compound	symmetry	system	theory	remark	result
non-crystalline HfF4	-	ligand transfer F* + SiCl3(CH3) → Cl* + SiFCl2(CH3), which hands Cl to a top Hf atom (originally bonded to 6 F), cell area 1.39 nm²	r2SCAN+rVV10	one site of one small amorphous model	Bader charge of the reacting F atom at the transition state -0.82 e; Bader charge of the reacting Hf atom at the transition state 2.86 e; Bader charge of the reacting Si atom at the transition state 2.97 e; Bader charge of the reacting Cl atom at the transition state -0.65 e
4H-SiC(0001) surface with every top-layer Si capped by one H, after 9.2 H per nm² are exchanged for I	-	cell area 0.98 nm²	HSE06//r2SCAN+rVV10	a rebuilt layer, which a real surface needn't reach; on the hexagonally stacked one of this polytype's two terraces; r2SCAN+rVV10 missed its lab check on level shifts	shift of the vacuum level from the unmodified surface (against the potential deep in the slab) 0.89 eV
Mo	Im-3m	F-S pair, with F off-centre on a vacant Mo site and S on the Mo site,, periodic simulation cell of 108 sites	r²SCAN	this method missed its lab check on indium's pairs in Cu and Ag; may include binding to the vacancy beside F; the two sharing one site, which wasn't tried, may be lower	binding energy (of the most stable configuration found, positive if they attract) 1.281 eV
α-cristobalite SiO2(101) with 2.4 OSiMe3 and 2.4 OH per nm²	-	N atom (in a molecule with no bond to the surface; bonded to C and W; one of 2 alike) of intact adsorbed W(NtBu)2(NMe2)2, coverage 0.61 per nm²	PBEsol ΔSCF on r2SCAN+rVV10 geometries	its lab check passed, but had no case like this; one of several forms of this termination	core-level N 1s binding energy (from the vacuum level of the adsorbate-free surface, calibrated to one measured line) 401.48 eV